Calculated properties

compound; system; functional; remark; stable charge state at the VBM of amorphous InGaZnO4 [e]; equilibrium defect charge in the n-type limit, E_F = E_C of amorphous InGaZnO4 [e]
O vacancy with extra NH, near the a-SiO2/a-InGaZnO4 interface; in the amorphous SiO2, 1.6 Å away from interface 1; HISS; "one site in one model; shallow levels aren't counted; the passivant doesn't stay bonded at the defect"; 2; 0.00